Calculated properties

[r2SCAN+rVV10] sixfold-coordinated site on ScF₃(100), top Sc atom (originally bonded to 6 F) carrying 2 NMe2 (the surface has 2 F fewer), A = 1.62 nm² per surface cell (remark: a state may be metastable): atoms-in-molecules (AIM) Bader charge of Sc = 2.19 e, total Bader charge of the ligands = -1.19 e, outward relaxation of the Sc atom = -0.25 angstrom, smallest bond length linking the scandium atom to the surface = 2.05 angstrom, number of unbroken bonds between the Sc atom and the surface = 4